Calculated properties

PBEsol + non-self-consistent spin-orbit coupling on rescaled r2SCAN geometries gives a free-standing 1.13 nm thick (110) film of MoSi2 in I4/mmm (5 atomic layers, 300 K, current along [1-10]) (remark: not checked against measurements) a ballistic conductance per unit width of 5.65 G₀/nm, a ballistic Landauer conductance per cross-sectional area G/A of 0.387 ×10¹⁵ S/m², a ballistic conductance per unit area normalised by its bulk value of 3.20 and a conductivity normalised by its bulk value at the same constant τ of 2.23.
r2SCAN+rVV10 on rev-vdW-DF2 geometries gives an ordered monolayer of the alkyne C6H10 (R-C≡CH → RCC* + ½ H2, R = butyl) on (110) face of bare molybdenum (remark: this kind of calculation missed its lab check) a surface density that minimises the energy per adsorbed molecule (3.58, 4.09 and 4.77 compared) of 3.58 molecules/nm².
PW6B95-D3(BJ)//ωB97X-D3(BJ) gives the reactant complex of the gas-phase abstraction TiCpCl3 + H → TiCpCl2 + HCl (calculated as a doublet) (remark: not checked against measurements) a ΔH_298 with respect to the isolated reactants of 0.3 kJ/mol.
r2SCAN predicts that interstitial H in amorphous In-Ga-Zn oxide (In:Ga:Zn = 1:1:2) (162-atom sample no. 1, Fermi level at the conduction band minimum, against ½H2) (remark: a learned potential made the glass; not checked against measurements) has a formation energy of the most favorable site in the +1 charge state of -1.13 eV and a minimum E_form over sites (q = -1, non-hydride structures omitted at q = -1) of 0.74 eV.
r2SCAN+rVV10 gives the etch step *HfCl + HCl(g) → *HfCl-Cl + H (on 1 O) (HCl splitting its H-Cl bond; once the site has reacted with 1 HCl) on bare monoclinic HfO2(-111) (1.31 nm² cell) (remark: the saddle covers only a later part of the step) a ΔZPE‡ (relative to the start of the reaction path) of 0.00 eV and a ZPE correction to E_TS (referenced to separated reactants) of 0.14 eV.
ωB97M-V/SMD//B3LYP-D4 gives the aqueous cleavage of the Si-N bond of Si(OH)2-NH in the ring Si(OH)2NH(SiH2NH) (a cluster model of silicon nitride) by acid hydrolysis with H3O⁺ (3 further explicit waters, etchant at 1 mol/L, associative path) (remark: this method missed its lab check; in ωB97M-V/SMD it lies below a neighboring minimum, so is no barrier from that side) a ΔG(TS2, Si–N cleavage + H transfer) vs. separated reactants at 25 °C of -30.4 kJ/mol.
scalar-relativistic CCSD(T) gives a neutral S atom interacting with a neutral Co atom in vacuum (lowest-lying state found, classical elastic scattering, repulsive part of the interaction, vs. relative kinetic energy) (remark: not checked against measurements; less sure, as one determinant describes the pair poorly) a transport cross-section σ_tr at E = 3000 eV of 0.427 Å².
PBEsol predicts that the band of the bend of OH bonded to Si (mixed with the Si-O stretch of OH bonded to Si; one mode per cell) at the reacting site after the step O-H* + SiHCl3 → O-SiHCl2* + HCl on amorphous SiO2 with 4.1 OH/nm² (A_cell = 1.5 nm²) (remark: not checked against measurements; one small patch, and a learned potential made the glass; the product may have lower forms; rough, from few k-points) has an integrated IR absorption intensity per cell, summed over both in-plane polarisations of 380 km/mol.
RPBE//rev-vdW-DF2 predicts that the IrHCl2/Ir(111) adsorption system (remark: the same calculation in rev-vdW-DF2 missed its lab check; some starts fell apart, so it may be short-lived) has a formation energy w.r.t. Ir(s) + HCl(g) + H2(g) of -0.60 eV.
r2SCAN predicts that an O atom (neighbours In at 2.02 Å (which has 5 O), In at 2.14 Å (6 O), In at 2.14 Å (6 O)) in amorphous mixed oxide of indium, gallium and zinc in the atomic proportions 2:1:1 (quenched, defect-free, sample ID 2) (remark: not checked against measurements; a learned potential made the glass) has a ΔE_B(O 1s, initial state) with respect to the pristine-film O average of -0.37 eV.
HSE06 gives an N dangling bond (backed by two Si) with added H near the interface of Si3N4 on Si(001) (4.4 Å into the amorphous Si3N4 from interface 1) (remark: one site in one model; a lower structure may be missing; not checked against measurements) a binding energy of H relative to a free H atom (positive if bound), charge state 0 before and after binding of 4.61 eV, a BE relative to gas-phase atomic H (E_F − E_V = 0 in Si, positive = favorable binding) of 4.52 eV, an E_bind (isolated H atom reference, E_F = E_V + E_g/2 of Si, > 0 if bound) of 3.95 eV and an E_b vs. free H atom (E_F = E_C of Si, positive if bound) of 3.39 eV.
PBEsol predicts that B at the Mo/TaN coincidence phase boundary, (110) plane of Mo against the N-terminated (0001) plane of WC-type TaN (one solute per 1.05 nm² of interface, lattice-matched at 15:14 surface cells with a 0.4° twist, mismatch strain of 1.4% and -0.7% taken up by TaN) (remark: not checked against measurements; an idealized interface, with no sites tried inside the TaN) has a segregation energy from interstitial solution in bulk molybdenum to the energetically most favourable site (negative if bound) of -1.89 eV.
LAK ΔSCF on r2SCAN geometries predicts that a Zn atom (with a share of the trapped electrons; neighbours O at 2.04, 2.05 and 2.08 Å; nearest metal Zn at 2.70 Å; 1.51 Å from the defect) at an O vacancy (charge 0; the missing O was bonded to 4 Zn; nearest metals Zn at 1.5 Å, Zn at 1.8 Å, Zn at 2.0 Å, Zn at 2.4 Å and Zn at 3.2 Å) in amorphous In-Zn oxide (In:Zn = 1:5) (remark: not checked against measurements; a learned potential made the glass) has a Zn 2p BE shift vs. mean Zn BE of the defect-free film of 0.08 eV.
transition-state theory on r2SCAN+rVV10 gives tricarbonyl(cycloheptatriene)molybdenum adsorbed on a full inhibitor layer of 3-hexyne (bound by hexyne → C6H9* + ½ H2; 3.4 per nm²), less one molecule per cell, on bare W(110) (1.48 nm² cell, gas at 10 Pa) (remark: not checked against measurements; it binds more strongly between the inhibitors; with estimated vibrations) a lg θ_eq for molecular adsorption at 250 °C, with no reactions considered of -8.4.
transition-state theory on r2SCAN+rVV10 gives GeH4 adsorbed on pristine Ge(100) with tilted dimers in a p(2×2) arrangement (slab cell with a surface area of 1.28 nm²) an Arrhenius activation energy E_a,des for desorption of the intact molecule, T = 250 °C of 0.32 eV, a lg(A/s⁻¹) for desorption of the undissociated molecule, T = 250 °C of 14.5, a base-10 logarithm of the rate constant for desorption of the intact molecule in s⁻¹ at 150 °C of 10.7, a base-10 logarithm of the rate constant for desorption of the intact molecule in s⁻¹ at 250 °C of 11.5, a base-10 logarithm of the rate constant for desorption of the intact molecule in s⁻¹ at 350 °C of 12.0 and a base-10 logarithm of the rate constant for desorption of the intact molecule in s⁻¹ at 450 °C of 12.3.
HSE06-D3(BJ)//r2SCAN+rVV10 predicts that the reaction Al* + 3 F* + HCl(g) → AlF2Cl(g) + HF(g) at the added Al atom (originally bonded to 5 F) on α-AlF3(01-12) decorated with a single added AlF3 unit (A = 1.92 nm² per surface cell) (remark: r2SCAN+rVV10 missed its lab check on which materials etch) has an energy of the overall reaction per atom removed of 3.35 eV.
HSE06 ΔSCF on r2SCAN geometries predicts that a Zn atom (neighbours O at 1.80, 1.89 and 2.10 Å; nearest metal Ga at 2.63 Å; 2.49 Å from the defect) at an O vacancy (charge +2; the missing O was bonded to 2 Ga and 2 Zn; nearest metals Zn at 1.8 Å, Zn at 2.5 Å, Ga at 2.5 Å, Ga at 2.6 Å and Zn at 3.5 Å) in low-density non-crystalline InGaZnO4 (mass density 5.24 g/cm³) (remark: not checked against measurements; a learned potential made the glass; includes a lasting rearrangement of the glass; without the cell's charged background, about 0.2 eV higher per unit of positive charge) has a Zn 2p BE shift vs. mean Zn BE of the defect-free film of 0.92 eV.
LAK on r2SCAN geometries predicts that Bi-doped Si3Ge (P-4m2, 0.694% of Si sites substituted, 2.5×10²⁰ cm⁻³) (ordered alloy, periodic array of neutral dopants, site beside 2 Si and 2 Ge, at the undoped r2SCAN lattice, site symmetry mm2, no spin-orbit coupling) (remark: the same calculation in HSE06 missed its lab check; another form is close in energy, and other methods may prefer it; the sampled k-points may miss some valleys) has a Fermi energy measured from the top of the valence band of 1.134 eV, an electron effective mass from the plasma frequency of 0.462 mₑ and an intraband plasma frequency of 0.866 eV.
HSE06-D3(BJ)//r2SCAN+rVV10 gives the reaction Hf* + 4 F* + 2 CH4(g) → Hf vacancy + HfF2(CH3)2(g) + 2 HF(g) at a top Hf atom (originally bonded to 6 F) on amorphous-state HfF4 (A = 1.39 nm² per surface cell) (remark: r2SCAN+rVV10 missed its lab check on which materials etch; one site of one small amorphous model) an energy of the overall reaction per atom removed of 7.17 eV.
r2SCAN gives Ni at an interstitial site next to S at a substitutional site in c-Si (overall spin moment 0 μB when the defect charge is 0, 1 μB when it is -1, metastable arrangement when it is 0) (remark: it has rearranged away from the named sites; such values missed their lab check) a Franck–Condon shift d_FC in charge state 0, from the geometry of charge state -1 of 0.08 eV, a Huang–Rhys factor in charge state 0, starting from the geometry of charge state -1 of 3.8, an effective harmonic phonon energy of the q = 0 potential energy curve in the 0/-1 configuration coordinate diagram of 21 meV, a Franck–Condon shift d_FC in charge state -1, from the geometry of charge state 0 of 0.08 eV, a Huang–Rhys factor in charge state -1, starting from the geometry of charge state 0 of 4.0 and an effective harmonic phonon energy of the q = -1 potential energy curve in the 0/-1 configuration coordinate diagram of 21 meV.
transition-state theory on RPBE//r2SCAN+rVV10 gives the reaction GaCl3(g) → GaCl2* + Cl* (dissociative adsorption; GaCl2 goes to the N rest atom and Cl to the Ga adatom) at an adatom and the nearest rest atom (bare Ga and bare N) on clean GaN(000-1) 2x2, Ga adatom model (lateral cell area of 1.05 nm²) (remark: r2SCAN+rVV10 missed its lab check on barriers) a log k (base 10, s⁻¹) referenced to the adsorbed state, T = 700 °C of 12.0, a log k (base 10, s⁻¹) referenced to the adsorbed state, T = 900 °C of 12.2 and a log k (base 10, s⁻¹) referenced to the adsorbed state, T = 1100 °C of 12.3.
ωB97X-D3(BJ) predicts that gaseous MeCp (name: methylcyclopentadienyl radical) has a minimum Hirshfeld spin population on a single CH group of -0.03 and a max Hirshfeld ρ_spin on one CH group of 0.33.
optB88-vdW//rev-vdW-DF2 predicts that the elementary step CH3O* + * → HCHO* + H* on RuAl(100) with Al termination (remark: the same calculation in rev-vdW-DF2 missed its lab check; a structure isn't fully relaxed) has a forward barrier E_a,fwd, referenced to the adsorbed reactant of 1.42 eV.
r2SCAN+rVV10 predicts that Al2O3 (amorphous, OH-terminated, rearranged) with Cl substituted for OH at an areal density of 3.6 nm⁻² (A = 1.11 nm² per surface cell) (remark: a rebuilt layer, which a real surface needn't reach; from a provisional projection; one patch of a glass that a learned potential made) has a mean ICOHP per Cl-Al bond, added Cl with 1 Al neighbors of -7.27 eV and an ICOBI bond index of the Cl–Al bonds, averaged over added Cl with Al coordination number 1 of 0.83.